Relaxed structures from a DFT study of the reaction OH* + AcOH → OAc* + H2O (surface group's replacement) on hydroxylated bixbyite In2O3(111), with 3.4 bridging OH per nm²

They can include metastable forms and reference structures, such as a clean host or a free molecule. Learned potentials proposed many of the starting structures, and made any amorphous part.

A slab (C2H14In48O79), relaxed in r2SCAN+rVV10 with the first 49 atoms held:
143
Lattice="14.3236 0 0 -7.1618 12.4046 0 0 0 27.5" pbc="T T F"
H 4.276 0.312 6.001
H 11.913 3.546 6
H 5.291 8.563 6
H 0.086 6.326 6.257
H -1.729 9.163 6.256
H 1.632 9.319 6.257
O 4.125 0.157 6.938
O 12.12 3.493 6.937
O 5.232 8.755 6.94
O -0.043 6.332 7.211
O 1.694 9.202 7.21
O -1.659 9.272 7.21
O 3.449 5.996 7.622
O -3.696 6.416 7.621
O 0.241 12.394 7.621
O 8.838 3.029 7.812
O 5.363 3.233 7.812
O 7.277 6.14 7.812
O 10.528 0.13 7.859
O 2.008 3.218 7.858
O 8.942 9.052 7.859
In -1.904 5.331 8.169
In 3.492 8.091 8.17
In -1.595 11.385 8.169
In 3.666 1.933 8.328
In 7.031 1.986 8.265
In 10.812 2.209 8.328
In 9.084 5.096 8.264
In 5.364 5.319 8.264
In 7 8.26 8.328
In -0.003 8.269 8.389
In 1.7 5.216 8.525
In -3.497 8.32 8.525
In 1.79 11.269 8.525
In 0.347 2.245 8.673
In -5.394 10.978 8.673
In 5.04 11.583 8.672
O 1.87 0.644 8.817
O 12.826 1.298 8.816
O 6.782 10.46 8.818
O -0.257 4.351 9.133
O 3.517 10.007 9.134
O -3.268 10.448 9.133
O 5.279 0.783 9.196
O 11.002 4.181 9.196
O 5.198 7.437 9.195
O -1.653 7.294 9.305
O 1.667 7.327 9.305
O -0.021 10.185 9.306
O 7.329 2.222 10.34
O 5.455 4.945 10.325
O 8.721 5.188 10.335
O 3.478 2.351 10.516
O 7.451 8.208 10.524
O 10.542 1.83 10.551
O 1.943 4.886 10.685
O -3.907 8.27 10.686
O 1.954 11.651 10.71
O 0.296 2.027 10.84
O -5.56 11.14 10.838
O 5.261 11.648 10.845
In 2.06 0.874 11.153
In 5.41 1.291 11.199
In 12.545 1.351 11.15
In 10.496 4.031 11.209
In 5.57 7.069 11.206
In 6.889 10.181 11.164
In 0.004 4.145 11.306
In -3.584 10.329 11.306
In 3.575 10.336 11.312
In 7.161 4.114 11.366
In 1.786 6.929 11.448
In 8.762 1.181 11.546
In 3.819 4.224 11.456
In 8.904 6.974 11.46
In -2.062 7.388 11.454
In 0.263 10.494 11.466
O -0.291 6.256 11.769
O 1.883 9.03 11.767
O -1.602 9.534 11.772
O -1.925 3.393 11.932
O 5.194 9.038 11.948
O -3.266 12.385 11.933
O 6.866 0.062 12.146
O 10.839 5.916 12.131
O 3.764 6.434 12.124
O 5.581 3.049 12.366
O 8.889 3.276 12.394
O 6.998 6.015 12.372
O 1.653 0.996 13.291
O 12.689 0.953 13.286
O 7.203 10.479 13.29
O 0.274 3.961 13.482
O 3.317 4.094 13.458
O 9.022 7.471 13.461
O -3.898 10.184 13.457
O 3.6 10.672 13.487
O 9.087 0.763 13.621
O 1.491 6.987 13.795
O -1.868 7.622 13.787
O 0.363 10.222 13.837
In 2.101 9.089 13.933
In -0.343 6.046 13.951
In -1.79 9.681 13.951
In -1.672 3.083 14.091
In 5.367 9.423 14.114
In -3.709 12.349 14.092
In -7.13 12.4 14.198
In 7.185 0.054 14.337
In 3.495 6.074 14.324
In 10.653 6.343 14.326
In 10.943 0.204 14.413
In 5.205 3.202 14.441
In 7.282 6.288 14.446
In 8.75 9.291 14.446
In 1.892 2.947 14.465
In 8.952 2.956 14.479
O -1.992 5.074 14.783
O 3.776 8.159 14.773
O -1.863 11.599 14.759
O 7.013 2.181 14.865
O 8.957 5.051 14.897
O 5.456 5.265 14.889
O 3.666 1.85 15.028
O 10.91 2.305 14.969
O 6.915 8.299 15.031
O 5.564 11.427 15.335
O 0.037 1.948 15.39
O -5.465 11.414 15.383
O 2.173 4.8 15.696
O -4.096 8.138 15.68
H -0.104 1.953 16.343
H 5.432 11.381 16.288
H -5.393 11.54 16.335
O 0.805 12.023 16.342
O 3.056 11.947 16.371
H 2.358 4.765 16.638
H -4.203 8.012 16.627
C 1.912 11.897 16.918
C 1.905 11.647 18.404
H 2.413 10.704 18.611
H 0.89 11.621 18.79
H 9.635 0.03 18.899

A slab (C2H14In48O79), relaxed in r2SCAN+rVV10 with the first 49 atoms held:
143
Lattice="14.3236 0 0 -7.1618 12.4046 0 0 0 27.5" pbc="T T F"
H 4.276 0.312 6.001
H 11.913 3.546 6
H 5.291 8.563 6
H 0.086 6.326 6.257
H -1.729 9.163 6.256
H 1.632 9.319 6.257
O 4.125 0.157 6.938
O 12.12 3.493 6.937
O 5.232 8.755 6.94
O -0.043 6.332 7.211
O 1.694 9.202 7.21
O -1.659 9.272 7.21
O 3.449 5.996 7.621
O -3.697 6.417 7.621
O 0.241 12.394 7.621
O 8.838 3.029 7.812
O 5.363 3.233 7.812
O 7.277 6.14 7.812
O 10.528 0.131 7.859
O 2.008 3.218 7.858
O 8.942 9.053 7.859
In -1.904 5.331 8.169
In 3.492 8.091 8.17
In -1.595 11.385 8.169
In 3.666 1.933 8.328
In 7.031 1.986 8.265
In 10.812 2.209 8.328
In 9.084 5.096 8.264
In 5.364 5.319 8.264
In 7 8.26 8.328
In -0.003 8.269 8.389
In 1.7 5.216 8.525
In -3.497 8.32 8.525
In 1.79 11.269 8.525
In 0.347 2.245 8.673
In -5.394 10.978 8.673
In 5.04 11.583 8.672
O 1.87 0.644 8.817
O 12.826 1.298 8.816
O 6.782 10.46 8.818
O -0.257 4.351 9.133
O 3.517 10.007 9.134
O -3.268 10.448 9.133
O 5.279 0.783 9.196
O 11.002 4.181 9.196
O 5.197 7.437 9.195
O -1.653 7.294 9.305
O 1.667 7.327 9.305
O -0.021 10.185 9.306
O 7.327 2.243 10.33
O 5.458 4.937 10.325
O 8.726 5.186 10.34
O 10.547 1.833 10.547
O 3.472 2.357 10.52
O 7.459 8.205 10.519
O 1.936 4.897 10.689
O -3.906 8.271 10.688
O 1.961 11.647 10.708
O 0.297 2.028 10.842
O -5.558 11.14 10.842
O 5.262 11.646 10.844
In 2.053 0.873 11.159
In 5.384 1.32 11.18
In 12.549 1.345 11.153
In 10.499 4.031 11.209
In 5.571 7.065 11.203
In 6.891 10.18 11.158
In 0.004 4.153 11.309
In -3.58 10.332 11.306
In 3.574 10.322 11.327
In 7.164 4.119 11.371
In 8.764 1.183 11.512
In 3.811 4.237 11.456
In 1.789 6.953 11.473
In 8.908 6.975 11.461
In -2.059 7.386 11.456
In 0.276 10.47 11.458
O -0.286 6.262 11.782
O 1.894 9.038 11.822
O -1.61 9.528 11.762
O -1.925 3.387 11.933
O 5.209 9.035 11.929
O -3.269 12.391 11.946
O 6.846 0.075 12.055
O 10.845 5.912 12.131
O 3.766 6.416 12.11
O 5.593 3.046 12.382
O 8.89 3.26 12.397
O 7.001 6.019 12.377
O 12.679 0.944 13.29
O 1.641 0.99 13.298
O 7.208 10.471 13.297
O 0.272 3.96 13.483
O 3.318 4.086 13.461
O 9.034 7.463 13.464
O -3.886 10.189 13.472
O 3.638 10.67 13.488
O 9.053 0.739 13.608
O 1.489 7.025 13.83
O -1.865 7.622 13.797
O 0.327 10.302 13.755
In -1.778 9.683 13.942
In -0.329 6.051 13.968
In -1.677 3.071 14.089
In 2.105 9.144 14.074
In 5.391 9.397 14.096
In -3.725 12.345 14.101
In 7.113 0.074 14.171
In -7.145 12.393 14.201
In 3.503 6.071 14.317
In 10.661 6.332 14.327
In 10.92 0.174 14.422
In 1.884 2.947 14.468
In 8.947 2.933 14.481
In 5.195 3.192 14.45
In 7.286 6.28 14.453
In 8.765 9.28 14.457
O 3.855 8.109 14.7
O -1.989 5.063 14.78
O -1.859 11.61 14.793
O 7.005 2.12 14.884
O 8.957 5.027 14.891
O 5.473 5.237 14.896
O 3.658 1.842 15.035
O 10.899 2.267 14.964
O 6.944 8.293 15.048
O 0.029 1.946 15.392
O -5.472 11.411 15.392
O 5.542 11.447 15.373
O 2.173 4.793 15.688
O -4.089 8.121 15.692
O 1.881 9.835 16.157
O 2.687 11.942 16.249
H -0.115 1.961 16.344
H 5.541 11.371 16.333
H -5.392 11.54 16.343
H 2.306 4.796 16.639
H -4.215 7.982 16.634
C 2.136 10.915 16.749
C 1.746 10.989 18.206
H 0.722 10.64 18.329
H 1.857 11.997 18.593
H 2.386 10.306 18.768
